Calculated properties

BiOS (I4/mmm), (101) face, top layer Bi, then O by r2SCAN+rVV10 → scalar surface stress ½ Tr f (positive if tensile) 1.5 N/m
cadmium zinc selenide CdZnSe2 (Cm), (010) face, top layer CdZnSe2, then CdZnSe2 by r2SCAN+rVV10 → scalar surface stress ½ Tr f (positive if tensile) 0.3 N/m
Sc-Pd-Pb compound ScPd2Pb (Fm-3m), (100) face, top layer a half-occupied layer of Pd, then ScPb by DFT-r2SCAN → scalar surface stress ½ Tr f (positive if tensile) 1.2 N/m
strontium iridium carbide Sr3Ir2C (C2/c), (101) face, top layer Sr, then Ir by DFT-r2SCAN → scalar surface stress ½ Tr f (positive if tensile) 1.5 N/m
barium rhodium silicide BaRh2Si2 (P21/c), (110) face, top layer Ba, then BaSi by DFT-r2SCAN → scalar surface stress ½ Tr f (positive if tensile) 0.3 N/m
Y-Cu compound Y3Cu2 (Cmmm), (110) face, top layer Y, then Cu by DFT-r2SCAN → scalar surface stress ½ Tr f (positive if tensile) 0.4 N/m
zirconium niobium carbide Zr4NbC5 (I4/mmm), (101) face, top layer a half-occupied layer of C, then Zr, C, Zr, C and Nb by DFT-r2SCAN → scalar surface stress ½ Tr f (positive if tensile) 0.2 N/m
CsTa(PO4)2 (C2/m), (001) surface, ending in half a plane of Cs over O by DFT-r2SCAN → scalar surface stress ½ Tr f (positive if tensile) -0.3 N/m
indium iridium oxide InIrO4 (P21/c), (001) face, top layer O, then O and InIr by DFT-r2SCAN → scalar surface stress ½ Tr f (positive if tensile) 2.3 N/m
HgCdS2 (R3m), (11-20) surface, ending in HgCdS2 over HgCdS2 by r2SCAN+rVV10 → scalar surface stress ½ Tr f (positive if tensile) 0.2 N/m
tetragonal BaCu2S2, (101) face, top layer a half-occupied layer of Ba, then Cu by DFT-r2SCAN → scalar surface stress ½ Tr f (positive if tensile) 0.1 N/m
RhGa3 (P42/mnm), (111) surface, ending in half a plane of Ga over Ga by DFT-r2SCAN → scalar surface stress ½ Tr f (positive if tensile) 2.2 N/m
barium vanadium nitride BaVN2 (Cmce), (010) face, top layer Ba, then N by DFT-r2SCAN → scalar surface stress ½ Tr f (positive if tensile) 1.0 N/m
Sm3Ru (Pnma), (100) surface, ending in 2 Sm over Ru by DFT-r2SCAN → scalar surface stress ½ Tr f (positive if tensile) 1.5 N/m
copper ruthenium fluoride CuRuF6 (P-1), (1-11) face, top layer a half-occupied layer of F, then 2 F and CuRu by DFT-r2SCAN → scalar surface stress ½ Tr f (positive if tensile) 1.4 N/m
La-Ni-In compound LaNiIn4 (Cmcm), (100) face, top layer LaNiIn4, then LaNiIn4 by DFT-r2SCAN → scalar surface stress ½ Tr f (positive if tensile) 1.7 N/m